Calculated properties

Task: estimate the r²SCAN+rVV10 result for Ga₂BaSe₄ (No. 66).
Answer: degree of elongation of the equilibrium particle shape 1.67, flatness of the crystal's equilibrium form 1.04, percentage of total facet area from the dominant form in the equilibrium morphology 46 %, mean surface energy of the equilibrium morphology 0.45 J/m², formation energy of a 5 nm nanoparticle -1.165 eV/atom and Wadell sphericity of the Wulff polyhedron 0.89

Q: What does r²SCAN give for orthorhombic TiCaO₃?
A: The degree of elongation of the equilibrium particle shape is 1, the flatness of the crystal's equilibrium form is 1, the percentage of total facet area from the dominant form in the equilibrium morphology is 46 %, the mean surface energy of the equilibrium morphology is 1.18 J/m², the formation energy of a 5 nm nanoparticle is -3.342 eV/atom and the Wadell sphericity of the Wulff polyhedron is 0.939.

Q: What does r²SCAN give for ZrSiO4 (I41/amd)?
A: The degree of elongation of the equilibrium particle shape is 1.44, the flatness of the crystal's equilibrium form is 1, the percentage of total facet area from the dominant form in the equilibrium morphology is 54 %, the mean surface energy of the equilibrium morphology is 1.31 J/m², the formation energy of a 5 nm nanoparticle is -3.301 eV/atom and the Wadell sphericity of the Wulff polyhedron is 0.893.

Task: estimate the r²SCAN result for Cu₄Rh (No. 87).
Answer: degree of elongation of the equilibrium particle shape 1.01, flatness of the crystal's equilibrium form 1, mean surface energy of the equilibrium morphology 1.748 J/m², formation energy of a 5 nm nanoparticle 0.192 eV/atom and Wadell sphericity of the Wulff polyhedron 0.93

Q: What does r²SCAN give for NiZr₄P (No. 124)?
A: The degree of elongation of the equilibrium particle shape is 1, the flatness of the crystal's equilibrium form is 1.044, the percentage of total facet area from the dominant form in the equilibrium morphology is 45 %, the mean surface energy of the equilibrium morphology is 1.81 J/m², the formation energy of a 5 nm nanoparticle is -0.439 eV/atom and the Wadell sphericity of the Wulff polyhedron is 0.97.

Task: estimate the r²SCAN result for Mg2GeO4 (Fd-3m) (remark: with most of the surface rearranged).
Answer: degree of elongation of the equilibrium particle shape 1, flatness of the crystal's equilibrium form 1, percentage of total facet area from the dominant form in the equilibrium morphology 42 %, mean surface energy of the equilibrium morphology 1.81 J/m², formation energy of a 5 nm nanoparticle -2.426 eV/atom and Wadell sphericity of the Wulff polyhedron 0.96

Task: estimate the r²SCAN result for InTa₃ (No. 123).
Answer: degree of elongation of the equilibrium particle shape 1, flatness of the crystal's equilibrium form 1.16, percentage of total facet area from the dominant form in the equilibrium morphology 27 %, mean surface energy of the equilibrium morphology 2.13 J/m², formation energy of a 5 nm nanoparticle 0.315 eV/atom and Wadell sphericity of the Wulff polyhedron 0.94

Q: What does r²SCAN+rVV10 give for BaGe3 (I4/mmm)?
A: The degree of elongation of the equilibrium particle shape is 1.24, the flatness of the crystal's equilibrium form is 1, the percentage of total facet area from the dominant form in the equilibrium morphology is 36 %, the mean surface energy of the equilibrium morphology is 0.71 J/m², the formation energy of a 5 nm nanoparticle is -0.235 eV/atom and the Wadell sphericity of the Wulff polyhedron is 0.97.

Q: What does r²SCAN give for Mo₅Nb₃ (No. 229)?
A: The degree of elongation of the equilibrium particle shape is 1, the flatness of the crystal's equilibrium form is 1, the mean surface energy of the equilibrium morphology is 2.96 J/m², the formation energy of a 5 nm nanoparticle is 0.262 eV/atom and the Wadell sphericity of the Wulff polyhedron is 0.97.

Task: estimate the r²SCAN+rVV10 result for LaSeS (No. 14).
Answer: degree of elongation of the equilibrium particle shape 1.04, flatness of the crystal's equilibrium form 1.14, percentage of total facet area from the dominant form in the equilibrium morphology 32 %, mean surface energy of the equilibrium morphology 0.752 J/m², formation energy of a 5 nm nanoparticle -1.983 eV/atom and Wadell sphericity of the Wulff polyhedron 0.93

Q: What does r²SCAN+rVV10 give for BiIn₂Se (No. 141)?
A: The degree of elongation of the equilibrium particle shape is 1, the flatness of the crystal's equilibrium form is 1.1, the percentage of total facet area from the dominant form in the equilibrium morphology is 26 %, the mean surface energy of the equilibrium morphology is 0.486 J/m², the formation energy of a 5 nm nanoparticle is -0.197 eV/atom and the Wadell sphericity of the Wulff polyhedron is 0.94.

Q: What does r²SCAN+rVV10 give for LiHf4Se8 (R-3m)?
A: The degree of elongation of the equilibrium particle shape is 1, the flatness of the crystal's equilibrium form is 2.86, the percentage of total facet area from the dominant form in the equilibrium morphology is 47 %, the mean surface energy of the equilibrium morphology is 0.44 J/m², the formation energy of a 5 nm nanoparticle is -1.433 eV/atom and the Wadell sphericity of the Wulff polyhedron is 0.77.

Q: What does r²SCAN give for ULa₆O₁₂ (No. 148)?
A: The degree of elongation of the equilibrium particle shape is 1, the flatness of the crystal's equilibrium form is 1.23, the percentage of total facet area from the dominant form in the equilibrium morphology is 50 %, the mean surface energy of the equilibrium morphology is 0.844 J/m², the formation energy of a 5 nm nanoparticle is -3.612 eV/atom and the Wadell sphericity of the Wulff polyhedron is 0.88.

Q: What does r²SCAN+rVV10 give for SbTe (No. 164)?
A: The degree of elongation of the equilibrium particle shape is 1, the flatness of the crystal's equilibrium form is 2.32, the percentage of total facet area from the dominant form in the equilibrium morphology is 53 %, the mean surface energy of the equilibrium morphology is 0.29 J/m² and the formation energy of a 5 nm nanoparticle is -0.018 eV/atom.

Task: estimate the r²SCAN result for beta-Cu2V2O7 (C2/c).
Answer: degree of elongation of the equilibrium particle shape 1.1, flatness of the crystal's equilibrium form 1.18, percentage of total facet area from the dominant form in the equilibrium morphology 29 %, mean surface energy of the equilibrium morphology 0.58 J/m², formation energy of a 5 nm nanoparticle -1.825 eV/atom and Wadell sphericity of the Wulff polyhedron 0.92

Task: estimate the r²SCAN+rVV10 result for Sc₅Te₈ (No. 12).
Answer: degree of elongation of the equilibrium particle shape 1.11, flatness of the crystal's equilibrium form 1.03, percentage of total facet area from the dominant form in the equilibrium morphology 43 %, mean surface energy of the equilibrium morphology 0.54 J/m², formation energy of a 5 nm nanoparticle -1.225 eV/atom and Wadell sphericity of the Wulff polyhedron 0.92

Q: What does r²SCAN+rVV10 give for Sc5Se8 (C2/m) (remark: with most of the surface rearranged)?
A: The degree of elongation of the equilibrium particle shape is 1.03, the flatness of the crystal's equilibrium form is 1.077, the percentage of total facet area from the dominant form in the equilibrium morphology is 20 %, the mean surface energy of the equilibrium morphology is 0.59 J/m², the formation energy of a 5 nm nanoparticle is -1.709 eV/atom and the Wadell sphericity of the Wulff polyhedron is 0.95.

Task: estimate the r²SCAN result for ZnNi₆Mn (No. 123).
Answer: degree of elongation of the equilibrium particle shape 1.01, flatness of the crystal's equilibrium form 1, mean surface energy of the equilibrium morphology 2.135 J/m², formation energy of a 5 nm nanoparticle 0.036 eV/atom and Wadell sphericity of the Wulff polyhedron 0.94

Q: What does r²SCAN+rVV10 give for Y₂O₄ (No. 12)?
A: The degree of elongation of the equilibrium particle shape is 1.11, the flatness of the crystal's equilibrium form is 1.03, the percentage of total facet area from the dominant form in the equilibrium morphology is 55 %, the mean surface energy of the equilibrium morphology is 1.21 J/m², the formation energy of a 5 nm nanoparticle is -3.160 eV/atom and the Wadell sphericity of the Wulff polyhedron is 0.849.

Task: estimate the r²SCAN+rVV10 result for La₂PbO₂ (No. 139).
Answer: degree of elongation of the equilibrium particle shape 1, flatness of the crystal's equilibrium form 1.1, mean surface energy of the equilibrium morphology 0.775 J/m² and formation energy of a 5 nm nanoparticle -2.625 eV/atom

Q: What does r²SCAN+rVV10 give for chalcopyrite-type ZnSiP₂?
A: The degree of elongation of the equilibrium particle shape is 1.03, the flatness of the crystal's equilibrium form is 1, the percentage of total facet area from the dominant form in the equilibrium morphology is 48 %, the mean surface energy of the equilibrium morphology is 1.18 J/m², the formation energy of a 5 nm nanoparticle is -0.219 eV/atom and the Wadell sphericity of the Wulff polyhedron is 0.938.

Task: estimate the r²SCAN result for Mn₂UGe₂ (No. 139).
Answer: degree of elongation of the equilibrium particle shape 1 and area fraction of {001} facets in the Wulff shape 1.6 %

Task: estimate the r²SCAN result for ZrHf₇O₁₆ (No. 119).
Answer: degree of elongation of the equilibrium particle shape 1, flatness of the crystal's equilibrium form 1.15, percentage of total facet area from the dominant form in the equilibrium morphology 72 %, mean surface energy of the equilibrium morphology 1.423 J/m², formation energy of a 5 nm nanoparticle -3.619 eV/atom and Wadell sphericity of the Wulff polyhedron 0.91

Task: estimate the r²SCAN+rVV10 result for Ir₂Y₅O₁₂ (No. 12).
Answer: degree of elongation of the equilibrium particle shape 1.138, flatness of the crystal's equilibrium form 1.18, percentage of total facet area from the dominant form in the equilibrium morphology 41 %, mean surface energy of the equilibrium morphology 1.45 J/m², formation energy of a 5 nm nanoparticle -2.765 eV/atom and Wadell sphericity of the Wulff polyhedron 0.91